transition-state theory on RPBE//r²SCAN+rVV10 run on clean Si(001)-2×1, strained by +3.0% in its plane, reaction AsH3(g) → AsH2* + H* (dissociative adsorption) at the two atoms of one dimer (bare Si and bare Si), 2.51 nm² cell (remark: r2SCAN+rVV10 missed its lab check on barriers) finished: log10 of the rate constant of crossing the barrier in s⁻¹ (from the adsorbed state, 800 °C) = 10.7, log10 of the rate constant of crossing the barrier in s⁻¹ (from the adsorbed state, 1000 °C) = 11.0
transition-state theory on HSE06-D3(BJ)//r²SCAN+rVV10 run on otherwise H-terminated Si(001)-(2×1), reaction SiH3* + H* → SiH2* + H2(g) (elimination from an adsorbed fragment; the group's H leaves with the other site's H) at the two atoms of one dimer (Ge-SiH3 and Ge-H), periodic surface cell, 2.36 nm² (remark: not checked against measurements; a spin crossing wasn't calculated) finished: log10 of the rate constant of crossing the barrier in s⁻¹ (400 °C) = -3.7, log10 of the rate constant of crossing the barrier in s⁻¹ (600 °C) = 0.5, log10 of the rate constant of crossing the barrier in s⁻¹ (800 °C) = 3.1, log10 of the rate constant of crossing the barrier in s⁻¹ (1000 °C) = 5.0